First-principles data

Within DFT-HSE06, Al on Ga's site near the interface of amorphous Al2O3 on β-Ga2O3(-201) (0.5 Å into the β-Ga2O3 from interface 1) (remark: one site in one model; shallow levels aren't counted) is found to have a stable charge across the gap of β-Ga2O3 of 0.00 e.